{"compound": "trigonal Ta2NbWCo8", "space_group": "P3m1", "system": "neutral C interstitial (C_{i}), 36-atom supercell", "method": "HSEsol", "electronic density of states near the Fermi level (within about 0.4 eV) [states/eV per atom]": 0.454, "spin polarization near the Fermi level [%]": 9.69, "net μ_spin per cell [μ_B]": 50.58, "largest local spin magnetic moment μ_spin [μ_B]": 2.183}
{"compound": "Ti2TaMoCo8", "space_group": "Pmm2", "method": "r2SCAN+rVV10", "remark": "doubtful", "electronic density of states near the Fermi level (within about 0.4 eV) [states/eV per atom]": 1.032, "spin polarization near the Fermi level [%]": -20.47, "largest local spin magnetic moment μ_spin [μ_B]": 1.632}
{"compound": "tetragonal Nb4N5", "space_group": "I4/m", "system": "substitutional P on the N site (P_{N}) (4-fold site), 20% P doping", "method": "HSE12", "electronic density of states near the Fermi level (within about 0.4 eV) [states/eV per atom]": 0.317}
{"compound": "tetragonal CaPtGeSi2", "space_group": "I4mm", "method": "HISS", "electronic density of states near the Fermi level (within about 0.4 eV) [states/eV per atom]": 0.219}
{"compound": "tetragonal ScRhAu2", "space_group": "I-4m2", "system": "substitutional Pd on the Au site (Pd_{Au}) (site 2 of 2), sublattice concentration 1/16", "method": "vdW-DF3-opt2", "electronic density of states near the Fermi level (within about 0.4 eV) [states/eV per atom]": 0.523}
{"compound": "tetragonal Sc2Pd9Te", "space_group": "P4/mmm", "system": "substitutional Se on the Te site (Se_{Te}), sublattice concentration 1/4", "method": "HSEsol", "electronic density of states near the Fermi level (within about 0.4 eV) [states/eV per atom]": 0.328}
{"compound": "tetragonal Zr2TiSi2", "space_group": "P4/mbm", "method": "optB88-vdW", "electronic density of states near the Fermi level (within about 0.4 eV) [states/eV per atom]": 0.854}
{"compound": "orthorhombic Au3In2Bi", "space_group": "Cmcm", "method": "DFT-LDA", "electronic density of states near the Fermi level (within about 0.4 eV) [states/eV per atom]": 0.374}
{"compound": "rhombohedral Cu2Ti3CrS8", "space_group": "R-3m", "system": "neutral Cu-on-Ti antisite (Cu_{Ti}), 28-atom supercell", "method": "r2SCAN+rVV10", "remark": "not the ground state", "electronic density of states near the Fermi level (within about 0.4 eV) [states/eV per atom]": 0.305, "largest local spin magnetic moment μ_spin [μ_B]": 2.779}
{"compound": "tetragonal ScZr4N4", "space_group": "I4/m", "method": "HSE06 hybrid DFT", "electronic density of states near the Fermi level (within about 0.4 eV) [states/eV per atom]": 0.292}
{"compound": "tetragonal HfZr6N7", "space_group": "I4/mmm", "method": "r2SCAN+SOC", "electronic density of states near the Fermi level (within about 0.4 eV) [states/eV per atom]": 0.314}
{"compound": "orthorhombic Nb8Al", "space_group": "Fmmm", "system": "substitutional Zr on the Nb site (Zr_{Nb}) (next to 2 Al and 12 Nb), 3.12% Zr doping", "method": "SG4", "electronic density of states near the Fermi level (within about 0.4 eV) [states/eV per atom]": 1.105}
{"compound": "monoclinic Hf4Zr4C7N", "space_group": "Cm", "system": "neutral vacancy on the Hf sublattice (V_{Hf}) (site 3 of 4), 48-atom supercell", "method": "DFT (PBEsol)", "electronic density of states near the Fermi level (within about 0.4 eV) [states/eV per atom]": 0.286}
{"compound": "AuCu", "space_group": "P-3m1", "system": "Ag substituting for Cu, 1 in 18", "method": "DFT-LDA", "electronic density of states near the Fermi level (within about 0.4 eV) [states/eV per atom]": 0.304}
{"compound": "cubic HfZr3N", "space_group": "Pm-3m", "system": "neutral vacancy on the Hf sublattice (V_{Hf}), 40-atom supercell", "method": "r2SCAN meta-GGA", "electronic density of states near the Fermi level (within about 0.4 eV) [states/eV per atom]": 0.788}
{"compound": "Zr5Pb3Sb", "space_group": "P63/mcm", "method": "HSE06 hybrid DFT", "electronic density of states near the Fermi level (within about 0.4 eV) [states/eV per atom]": 0.371}